Calculated properties

We ran MACE-MPA-0 (machine-learned potential) on Ca2ScTaO6 [Pmm2] and found that its average volume per atom is 13.6 Å³/atom.
We ran DFT (LDA) on K3TaNb2O9 [#65] and found that its calculated Eg is 1.54 eV.
We ran PET-MAD-S 1.6 (machine-learned potential) on ordered Ta0.2Nb0.8N [#8] (-1.5% (001) biaxial strain) and found that its energy difference ΔE with respect to the unstrained lattice is 9.810 meV atom⁻¹ and its average in-plane stress (σxx + σyy)/2 (tensile > 0) is -9.659 GPa.
We ran DFT (PBEsol) on InScO3 [R3m] (on the lattice of InAlO3) and found that its εs is 16.2.